Calculations on Al4Ru6SiGe (space group C2/m) with PBEsol yield an enthalpy of formation of -0.64 eV per atom. Calculations on Cs2KMoCl6 (space group Fm-3m) with optPBE-vdW yield an enthalpy of formation of -1.83 eV per atom. Calculations on a two-dimensional crystal of SnGaTe (space group R-3m) (1L nanosheet) with PET-OMat-S (machine-learned potential) (remark: doubtful: it includes the strain energy of another functional's geometry) yield an enthalpy of formation of -0.18 eV per atom. With HSE06, we obtain for Sc3Sb2S (space group P-3m1) (remark: doubtful: it includes the strain energy of another functional's geometry) an enthalpy of formation of -1.39 eV per atom. With HSE06, we obtain for Cu3Mg2P (space group P6_3/mmc) (remark: doubtful: it includes the strain energy of another functional's geometry) an enthalpy of formation of -0.26 eV per atom. Calculations on Ag3Zn6Ga2BO12 (space group I222) with LDA (remark: doubtful: it includes the strain energy of another functional's geometry) yield an enthalpy of formation of -1.63 eV per atom. With LDA, we obtain for a two-dimensional crystal of NbSe2I2 (space group C2/m) (1L nanosheet) (remark: doubtful: it includes the strain energy of another functional's geometry) an enthalpy of formation of -0.76 eV per atom. Calculations on Cu4Ag4Pt3Ru3 (space group P-1) with SevenNet-l3i5 (machine-learned potential) yield an enthalpy of formation of 0.12 eV per atom. Calculations on Cu5Pt7 (space group Pmm2) with r2SCAN yield an enthalpy of formation of -0.14 eV per atom. Calculations on ZnTa2O6 (space group C2/m) with PBEsol yield an enthalpy of formation of -2.48 eV per atom. Calculations on a sheet of Sc2PTe2 (space group R-3m) (1 layer) with r2SCAN+SOC (remark: doubtful: it includes the strain energy of another functional's geometry) yield an enthalpy of formation of -1.28 eV per atom. Calculations on TlLi2AsSe4 (space group I-42m) with SevenNet-0 (machine-learned potential) (remark: doubtful: it relaxed to a cell whose proportions differ from the given one's by over 8%) yield an enthalpy of formation of -0.60 eV per atom. Calculations on CdSbO2Cl (space group P2_1/m) with LDA (remark: doubtful: it includes the strain energy of another functional's geometry) yield an enthalpy of formation of -1.47 eV per atom. Calculations on ZrPt2Se4Te2 (space group Cm) with r2SCAN+rVV10+SOC (remark: doubtful: it includes the strain energy of another functional's geometry) yield an enthalpy of formation of -0.70 eV per atom. With PET-OMat-S (machine-learned potential), we obtain for Ga5InRb4 (space group Imm2) an enthalpy of formation of -0.11 eV per atom. With MACE-MPA-0 (machine-learned potential), we obtain for Ba3SrO4 (space group Cmmm) an enthalpy of formation of -2.64 eV per atom. With optPBE-vdW, we obtain for Mo3Nb5 (space group P4/mmm) (remark: doubtful: it includes the strain energy of another functional's geometry) an enthalpy of formation of -0.11 eV per atom. With HSE06, we obtain for Sc3PdGe3 (space group C2/m) (remark: doubtful: it includes the strain energy of another functional's geometry) an enthalpy of formation of -0.98 eV per atom. Calculations on PdRh2Ru (space group R-3m) with r2SCAN-L (remark: doubtful: it includes the strain energy of another functional's geometry) yield an enthalpy of formation of 0.02 eV per atom. Calculations on Sn4Au3AgSb4 (space group P-43m) with MACE-MPA-0 (machine-learned potential) yield an enthalpy of formation of -0.04 eV per atom. With HSE06, we obtain for Ti2GeO6 (space group P4_2/mnm) an enthalpy of formation of -2.67 eV per atom. Calculations on Mg3S2Se (space group Cm) with PBEsol yield an enthalpy of formation of -1.34 eV per atom. Calculations on Au2CuSn (space group R3m) with r2SCAN yield an enthalpy of formation of 0.00 eV per atom. Calculations on PtHf2S6 (space group C2/m) with r2SCAN+D3(BJ) yield an enthalpy of formation of -1.38 eV per atom. With HSE06+D3(BJ), we obtain for BiSbOS2 (space group P4/nmm) an enthalpy of formation of -0.73 eV per atom. With SOGGA, we obtain for Al3Cu2CoZrHf2 (space group Amm2) (remark: doubtful: it includes the strain energy of another functional's geometry) an enthalpy of formation of -0.48 eV per atom. Calculations on CaY4Pt5 (space group P4/mmm) with PET-OMAD-S (machine-learned potential) yield an enthalpy of formation of -1.12 eV per atom. Calculations on AlGaSeS (space group P3m1) with PET-OMAD-S+D3(BJ) (machine-learned potential) yield an enthalpy of formation of -0.71 eV per atom. Calculations on Bi2Sb2SeTe5 (space group Imm2) with HSE06 (remark: doubtful: it includes the strain energy of another functional's geometry) yield an enthalpy of formation of 0.01 eV per atom. Calculations on Cr3Ca2O8 (space group C2/m) with HSE06 (remark: doubtful: it includes the strain energy of another functional's geometry) yield an enthalpy of formation of -2.34 eV per atom. With rev-vdW-DF2, we obtain for a two-dimensional crystal of TaSe2 (space group Cmce) (1L nanosheet) (remark: doubtful: it includes the strain energy of another functional's geometry) an enthalpy of formation of -0.72 eV per atom. Calculations on Nb6Mo5Al (space group Immm) with r2SCAN yield an enthalpy of formation of -0.17 eV per atom.